| Formula | Symmetry | System | Method | Remark | Result |
|---|---|---|---|---|---|
| alpha-Al2O3 | R-3c | Cl on O's site next to interstitial O, charge 0, spin 1/2, about C1 symmetry, nucleus: O with 4 Al at 1.82 to 2.02 Å, 3.95 Å from the atom with the most spin | PBEsol on HSE06 geometries | this charge is never the stable one | isotropic part of the ¹⁷O hyperfine tensor -28.3 MHz; ¹⁷O dipolar hyperfine coupling T (A∥ = a_iso + 2T) -7.52 MHz; oxygen-17 quadrupole coupling constant (QCC) 1.96 MHz; ∫(ρ↑ − ρ↓) dV over the atom's Voronoi cell 0.044 electrons |
| the aqueous oxidation of the Si-Si bond of Si(OH)3-Si(SiH3)3 (a cluster model of silicon) by HO2⁻ | - | 3 further explicit waters, etchant at 1 mol/L, multistep oxidation | ωB97M-V/C-PCM//B3LYP-D4 | this method missed its lab check | ΔG(separated reactants → reactant complex) at 25 °C -25.7 kJ/mol; G(TS1) − G(separated reactants) for Si–O bond formation with H transfer at 25 °C 13.8 kJ/mol; Gibbs energy of the addition intermediate at 25 °C measured from the isolated reactants -12.5 kJ/mol; Gibbs energy at 25 °C of the second activated complex (formation of Si–O, scission of Si–Si and O–O, transfer of hydrogen) taking the separated reactants as zero 1.3 kJ/mol; relative free energy of the product complex (PC) at 25 °C, with the sum of the isolated reactants set to zero -528.0 kJ/mol |
| neutral In–Sb bond hydrolysis in In(OH)2(H2O)–SbH2 (InSb cluster model) in water | - | 3 further explicit waters, in pure water, an alternative to the lowest path found, hydrolysis | ωB97M-V/SMD//B3LYP-D4 | this method missed its lab check; rough, as a constrained structure stands in for a saddle; the metal has fewer neighbors than in many solids, so may react far more easily than its film; the metal may hold too few waters; ωB97M-V's barriers on metals are below measured ones | free energy of activation ΔG_act (25 °C, max. rise from reactants or any prior minimum) 129.9 kJ/mol |
| Rh(110)/Hf0.5Zr0.5O2(100)/Rh(110) heterostructure in short circuit with Hf0.5Zr0.5O2 in the P42/nmc phase | - | 8 cation planes thick, ordered alloy, clamped to the polar phase's lattice, pseudocubic indices, fourfold axis in the plane along the polar phase's long axis, fcc Rh strained to fit the film, abrupt single-domain model, at the narrower of its two interfaces | r²SCAN+rVV10 | not checked against measurements; the film didn't stay uniform, so its phase and any polarization are only the starting ones; the film reconstructed here | number of contacts per unit area between film O and electrode Rh atoms 7.6 per nm²; minimum O(film)–Rh(electrode) interatomic distance d_min 2.00 Å; mean separation of film O and electrode Rh atoms in contact across the interface 2.06 Å; number of contacts per unit area between film Zr and electrode Rh atoms 11.4 per nm²; minimum Zr(film)–Rh(electrode) interatomic distance d_min 2.83 Å; mean separation of film Zr and electrode Rh atoms in contact across the interface 3.31 Å |